{"compound": "cubic Y2O3", "system": "point defect H_i, charge +1, C1 symmetry, local vibrational mode: the 3rd highest of 3, a bend or wag of H across its bond to O", "method": "HSE06 at r2SCAN's lattice", "harmonic wavenumber [cm-1]": 868}
{"compound": "(33-62)-twin boundary in WC-prototype TaN", "method": "r2SCAN meta-GGA", "remark": "not checked against measurements; the cut leaves faces that lie above the crystal's plain ones", "work of separation [J/m²]": 4.48}
{"compound": "hydrogen-passivated silicon (001) surface with 2×1 periodicity", "system": "reaction Si3H8(g) + H* → SiH3* + Si2H6(g) (exchange with a surface group; the molecule's Si atom gives one of its own H atoms to the leaving group, and takes the surface's) at a surface Si atom, 2.36 nm² surface cell", "method": "rev-vdW-DF2//r2SCAN+rVV10", "remark": "not checked against measurements", "activation barrier (from the adsorbed state) [eV]": 1.75, "transition-state energy (relative to the separated reactants) [eV]": 1.30, "reverse barrier (from the adsorbed products) [eV]": 1.83, "overall barrier (largest rise from any state to a later one, desorption included) [eV]": 1.75}
{"compound": "the gas-phase reaction Be(OiPr)2 → Be(OiPr) + OiPr", "method": "CCSD(T)//PBE0-D3(BJ)", "remark": "not checked against measurements", "bond dissociation enthalpy at 298 K [kJ/mol]": 523.6}
{"compound": "4H-SiC", "space_group": "P63mc", "system": "O_C–O_i complex, 4H polytype, charge +2, Cs symmetry, atom: the defect's O nearest to Si, with 3 Si and 1 O as neighbours", "method": "r2SCAN meta-GGA", "on-site force constant (stiffest axis, with all other atoms held) [eV/Å²]": 22.0, "on-site force constant (middle axis, with all other atoms held) [eV/Å²]": 19.1, "on-site force constant (softest axis, with all other atoms held) [eV/Å²]": 8.40}
{"compound": "Pt", "space_group": "Fm-3m", "system": "Al on Pt's site at the top of the slip by 1/6[11-2] on (111)", "method": "r2SCAN meta-GGA", "remark": "not checked against measurements", "segregation energy (on the site nearest the fault plane, negative if bound) [eV]": 0.037, "segregation energy (on the lowest site near the fault, negative if bound) [eV]": -0.035, "change in the fault energy per 1% of sites (estimated for a dilute random solution) [mJ/m²]": -3.2}
{"compound": "α-Al2O3", "space_group": "R-3c", "system": "point defect Co_i, total spin moment of 1 μB in the 0 charge state and 0 μB in the -1 charge state", "method": "HISS", "remark": "one charge is never the lowest (negative U)", "mass-weighted displacement ΔQ between the charge states (0/-1) [amu^½ Å]": 6.83, "largest displacement of an atom between the charge states (0/-1) [Å]": 0.70}
{"compound": "reaction [Mn(NH2OH)(H2O)5]²⁺ ⇌ [Mn(NH2OH)(OH)(H2O)4]⁺ + H⁺ in aqueous solution", "system": "ligand, in any protonation state: hydroxylamine", "method": "PBE0-D3(BJ)/SMD//B3LYP-D4 with no outer waters and a literature proton hydration energy", "remark": "the same calculation in ωB97M-V/SMD missed its lab check; the method's mean absolute error on like measurements is 4.1 log units", "pKa at 25 °C": 8.3}